First-principles data

1. TaV<sub>2</sub>Ge<sub>6</sub> (space group #21): r2SCAN local magnetic moment on V 0.45 μB